Pb substituting for Li (next to 4 Li and 4 Si) in Li2MgSi in F-43m (1 in 32) was studied in DFT-r2SCAN (remark: doubtful), where its total spin moment ms of the cell equals 0.250 μB and its largest local magnetic moment (spin contribution) equals 0.021 μB. Within DFT-r2SCAN, Ta_Ca in calcium wolframate in C2/c (1 in 4) (remark: doubtful: the moment doesn't fit the electron count, so bands are partly filled on this k-mesh) is found to have a total spin moment ms of the cell of 2.542 μB and a largest local magnetic moment (spin contribution) of 0.685 μB.